[DFT (r2SCAN)] cubic ordered Ba0.125Sr0.875TiO3 (Pm-3m, no. 221): r2SCAN work of adhesion to Pd(001) = 1.41 J m-2, r2SCAN wetting ratio with Pd(001) = 0.40
[r2SCAN+rVV10] PbClF(001)/GaAs(110) junction, coincidence cell 2: work of separation = 0.192 J m-2, shortest interatomic distance across the interface = 3.50 Å, dipole-induced potential shift at the interface = 0.0370 eV
[r2SCAN+rVV10] Pnma GdAlO3(100) on P42/nmc HfO2(100): work of separation = 2.29 J m-2, shortest interatomic distance across the interface = 2.13 Å, dipole-induced potential shift at the interface = -0.641 eV
[r2SCAN+rVV10] I41/amd Sn(101) on P21/m PbTi3O7(001) (remark: this method failed a lab check: work of separation): work of separation = 0.603 J m-2
[r2SCAN+rVV10] Pb(110)/TlF(100) junction: shortest interatomic distance across the interface = 3.44 Å, dipole-induced potential shift at the interface = 0.142 eV
[r2SCAN+rVV10] Cmcm SrSn(010) on C2/c Bi2Se3O10(100), fit 2: shortest interatomic distance across the interface = 2.35 Å, dipole-induced potential shift at the interface = -3.14 eV
[r2SCAN+rVV10] VP(10-10)/Ga(001) junction: work of separation = 1.61 J m-2, shortest interatomic distance across the interface = 2.33 Å, contact potential = 0.638 eV
[r2SCAN+rVV10] Fm-3m Cu(100) on Pm-3m Ca3PN(100), fit 3: shortest interatomic distance across the interface = 2.30 Å, dipole-induced potential shift at the interface = 1.44 eV
[r2SCAN+rVV10] IrO2(100)/Zr3N4(100) junction (remark: this method failed a lab check: work of separation): work of separation = 2.97 J m-2
[DFT (r2SCAN)] Bi3Hf/a-Al2O3 gate stack (remark: a learned potential made the glass): workfunction of the detached gate metal = 4.05 eV, unrelaxed work of adhesion = 0.522 J m-2
[DFT (r2SCAN)] amorphous SiO2/HfO2 stack with an oxide layer whose cations are 75% zirconium and 25% vanadium (remark: a learned potential made the glass): threshold voltage shift ΔVth = -0.110 V, increase in stack thickness = 2.90 Å, excess energy per cation over the crystalline oxide = 0.213 eV
[derived from HSE06 and from an estimate of the branch point (r2SCAN)] tetragonal ordered Mg0.25Zn0.75Se (I-42m, no. 121): shifted CNL position E_CNL − EC = -0.924 eV
[r2SCAN+rVV10] P63/mmc Ru(0001) on Fm-3m Co(111): work of separation = 4.90 J m-2, shortest interatomic distance across the interface = 2.35 Å, contact potential = -0.226 eV
[r2SCAN+rVV10 with HSE06 band edges] BeSiN2(010)/InSb(110): band offset VBM(BeSiN2) − VBM(InSb) = -2.39 eV, band offset CBM(BeSiN2) − CBM(InSb) = 4.02 eV
[r2SCAN+rVV10] Fm-3m Ag(110) on Pnma NdScO3(001) (remark: this method failed a lab check: work of separation): work of separation = 0.992 J m-2
[DFT (r2SCAN)] Ti3Ag/a-ZrO2 gate stack (remark: a learned potential made the glass; this method failed a lab check: effective work function on HfO₂): Φm,eff = 3.72 eV
[r2SCAN+rVV10 with HSE06 band edges] KBiS2(10-14)/ZnTe(110): band offset VBM(KBiS2) − VBM(ZnTe) = -0.867 eV, band offset CBM(KBiS2) − CBM(ZnTe) = -1.21 eV
[HSE06 + spin-orbit coupling] GaN/Al0.375Ga0.625N on GaN(0001) (remark: this method failed a lab check: barrier for holes): band offset VBM(GaN) − VBM(Al0.375Ga0.625N) = 0.242 eV
[r2SCAN+rVV10 with HSE06 band edges] Sb2Se3(100)/Ag2SeO4(011): band offset VBM(Sb2Se3) − VBM(Ag2SeO4) = 0.628 eV, band offset CBM(Sb2Se3) − CBM(Ag2SeO4) = -0.0657 eV
[r2SCAN+rVV10] Fm-3m Ag(100) on F-43m CuI(110): shortest interatomic distance across the interface = 2.63 Å, dipole-induced potential shift at the interface = -0.191 eV
[DFT (r2SCAN)] tetragonal CuGeSiZr(113) surface (P4/nmm, no. 129): E_surf = 1.6 J m-2
[r2SCAN+rVV10] Ag(111)/Cu3VS4(110) junction: shortest interatomic distance across the interface = 2.53 Å, dipole-induced potential shift at the interface = 0.193 eV
[r2SCAN+rVV10 with HSE06 band edges] Pnma BiF3(101) on R3m Sb2TeSe2(0001): band offset VBM(BiF3) − VBM(Sb2TeSe2) = -4.04 eV, band offset CBM(BiF3) − CBM(Sb2TeSe2) = 1.22 eV
[r2SCAN+rVV10 with HSE06 band edges] AgAlO2(10-10)/BaSnO3(100), coincidence cell 2: band offset VBM(AgAlO2) − VBM(BaSnO3) = 0.687 eV, band offset CBM(AgAlO2) − CBM(BaSnO3) = 0.979 eV